{"formula": "Zr diffusion along the coincidence interface of Mo(001) with TiN(001)", "case": "8:9 heterointerface supercell, azimuthal angle 45°, misfit strain of -0.7% and -0.7% accommodated in TiN", "xc": "r2SCAN", "remark": "this method missed its lab check; an idealized interface", "ΔE_seg (reference: most stable solute site in bulk Mo, negative = segregation favored) [eV]": -1.54}
{"formula": "Ta-decorated Σ17 [001](530) symmetric tilt GB of bcc-Mo", "case": "solute coverage of 1.15 nm⁻²", "xc": "PBEsol", "remark": "the same calculation in r2SCAN missed its lab check", "solute segregation energy from its most stable site in bulk Mo to the most favourable segregation site (negative for exothermic segregation) [eV]": -0.08}
{"formula": "interphase-boundary diffusion of N along coincidence-matched Mo(110)/Ta-terminated WC-prototype TaN(0001)", "case": "15:14 heterointerface supercell, azimuthal angle 0.4°, misfit strain of 1.4% and -0.7% accommodated in TaN", "xc": "r2SCAN", "remark": "this method missed its lab check; an idealized interface", "ΔE_seg (reference: most stable solute site in bulk Mo, negative = segregation favored) [eV]": -2.38}
{"formula": "N interface diffusion at the Mo(110) ∥ Ti(0001) CSL interface", "case": "near-coincidence match 15:14, rotated through 0.4°, Ti layer strained in plane by 1.4% and -0.6%", "xc": "r2SCAN", "remark": "this method missed its lab check; an idealized interface; metastable, as the host can rebuild around the defect; may depend on the cell's width; some host atoms leave their sites in the lowest form; the defect probably lies lower away from the interface; a lower structure of the clean boundary exists", "ΔE_seg (reference: most stable solute site in bulk Mo, negative = segregation favored) [eV]": -3.95}